First-principles data

Formula & Symmetry & System & Theory & Result & experimental value \\
\hline
rhombohedral Au2 In3 Li3 & R3m & - & r2SCAN meta-GGA & density 8.75 g/cm³; energy above competing phases 14 meV/atom; cohesive energy 2.80 eV/atom; states at Fermi level 0.22 per eV per atom & - \\
alpha-MoB & - & - & DFT (PBEsol) & density 8.73 g/cm³; energy above competing phases -104 meV/atom; states at Fermi level 0.32 per eV per atom & density 8.65 g/cm³ (α) \\
monoclinic O6 Pb1 Ti2 & C2/m & - & r²SCAN+rVV10 & density 6.16 g/cm³; energy above competing phases 20 meV/atom; cohesive energy 5.91 eV/atom & - \\
Ag32Sn7IrSe32 & Cm & - & r²SCAN+rVV10 & density 6.74 g/cm³; energy above competing phases 56 meV/atom; cohesive energy 3.23 eV/atom; states at Fermi level 0.00 per eV per atom & - \\
triclinic CuC3N7H4 & P-1 & - & r²SCAN+rVV10 & density 2.06 g/cm³; energy above competing phases 400 meV/atom; cohesive energy 4.44 eV/atom & - \\
tetragonal Cd1 Dy4 & I4/mmm & - & DFT (PBEsol) & density 9.15 g/cm³; energy above competing phases 18 meV/atom; states at Fermi level 1.44 per eV per atom & - \\
tetragonal Ge2 Mg1 Y2 & P4/mbm & - & DFT (PBEsol) & density 5.31 g/cm³; energy above competing phases -30 meV/atom; states at Fermi level 0.31 per eV per atom & - \\
Ti8C4N & R-3m & - & r2SCAN meta-GGA & density 4.68 g/cm³; energy above competing phases 15 meV/atom; cohesive energy 6.61 eV/atom; states at Fermi level 0.39 per eV per atom & - \\
Li4V5O10 & P1 & - & r²SCAN+U & density 4.11 g/cm³; energy above competing phases 42 meV/atom & - \\
Y2Co5B4 & Fmmm & - & r2SCAN meta-GGA & density 6.96 g/cm³; energy above competing phases 24 meV/atom; cohesive energy 5.60 eV/atom; states at Fermi level 0.29 per eV per atom & - \\
Ti15GeS32 & R-3m & - & r²SCANh & density 3.19 g/cm³; energy above competing phases 39 meV/atom & - \\
tetragonal Co4 Fe1 Ga2 V1 & P4/mmm & - & r2SCAN meta-GGA & density 8.56 g/cm³; energy above competing phases 5 meV/atom; cohesive energy 4.52 eV/atom; states at Fermi level 0.38 per eV per atom & - \\
orthorhombic Ca2 Se4 Si1 & Pnma & - & r2SCAN meta-GGA & density 3.54 g/cm³; energy above competing phases 1 meV/atom; cohesive energy 4.26 eV/atom & - \\
tetragonal B1 Cu2 In1 Se4 & I-4 & - & r²SCAN+rVV10 & density 5.81 g/cm³; energy above competing phases 44 meV/atom; cohesive energy 3.84 eV/atom & - \\
ullmannite-type BiIrSe & - & - & r2SCAN meta-GGA & density 12.49 g/cm³; energy above competing phases -73 meV/atom; cohesive energy 4.29 eV/atom & density 12.82 g/cm³ (pyrite type, 298 K, ordered, X-ray density) \\
orthorhombic B4 V1 Y1 & Pbam & - & r2SCAN meta-GGA & density 5.07 g/cm³; energy above competing phases -16 meV/atom; cohesive energy 6.36 eV/atom; states at Fermi level 0.18 per eV per atom & - \\
hexagonal Ca2 Ge7 Pd12 & P-6 & - & r2SCAN meta-GGA & density 8.92 g/cm³; energy above competing phases 3 meV/atom; cohesive energy 4.48 eV/atom; states at Fermi level 0.42 per eV per atom & - \\
MnAl3 & I4/mmm & - & r2SCAN meta-GGA & density 3.90 g/cm³; energy above competing phases 6 meV/atom; states at Fermi level 0.41 per eV per atom & MnAl3 (phase not stated): density 3.896 g/cm³ (X-ray) \\
monoclinic Ca1 Pb2 & C2/m & - & r²SCAN+rVV10 & density 8.60 g/cm³; energy above competing phases 47 meV/atom; cohesive energy 3.25 eV/atom; states at Fermi level 0.47 per eV per atom & - \\
Mn3(SeO3)4 & P-1 & - & r²SCAN+U+rVV10 & density 4.22 g/cm³; energy above competing phases 42 meV/atom & - \\
GdNi2Al3 & P6/mmm & - & r2SCAN meta-GGA & density 6.21 g/cm³; energy above competing phases -9 meV/atom; cohesive energy 4.67 eV/atom; states at Fermi level 0.34 per eV per atom & - \\
half-Heusler ZrCoSb & F-43m & - & r2SCAN meta-GGA & density 8.09 g/cm³; energy above competing phases -222 meV/atom; cohesive energy 5.09 eV/atom & - \\
hexagonal Os2 Zr1 & P63/mmc & - & r2SCAN meta-GGA & density 15.60 g/cm³; energy above competing phases -10 meV/atom; cohesive energy 7.74 eV/atom; states at Fermi level 0.80 per eV per atom & - \\
rhombohedral Hf5 N6 Sc1 & R-3m & - & r2SCAN meta-GGA & density 12.22 g/cm³; energy above competing phases 3 meV/atom; cohesive energy 7.36 eV/atom; states at Fermi level 0.18 per eV per atom & - \\
orthorhombic O8 Sn1 Ti3 & Cmmm & - & r²SCAN+rVV10 & density 5.02 g/cm³; energy above competing phases 31 meV/atom; cohesive energy 6.41 eV/atom & - \\
orthorhombic YCoO3 & - & no spin & r²SCAN+rVV10 & density 6.42 g/cm³; cohesive energy 6.25 eV/atom & - \\
Sr26ScO27 & Fm-3m & - & r2SCAN meta-GGA & density 5.03 g/cm³; energy above competing phases 25 meV/atom; cohesive energy 5.33 eV/atom; states at Fermi level 0.10 per eV per atom & - \\
triclinic Bi4 Cd1 O8 & P-1 & - & r2SCAN meta-GGA & density 8.16 g/cm³; energy above competing phases 102 meV/atom; cohesive energy 3.64 eV/atom & - \\
rhombohedral F48 Hf8 Mg1 Zn7 & R-3 & - & PBE0 & density 4.50 g/cm³; energy above competing phases 0 meV/atom & - \\
CaTi(BO3)2 & R-3 & - & r2SCAN meta-GGA & density 3.27 g/cm³; energy above competing phases 7 meV/atom; cohesive energy 6.66 eV/atom & - \\
monoclinic Er2 O11 Te4 & C2/c & - & r2SCAN meta-GGA & density 6.99 g/cm³; energy above competing phases -11 meV/atom & - \\
tetragonal Co2 Ga1 Hf2 & P4/mbm & - & r2SCAN meta-GGA & density 11.43 g/cm³; energy above competing phases 112 meV/atom; cohesive energy 5.36 eV/atom; states at Fermi level 0.70 per eV per atom & - \\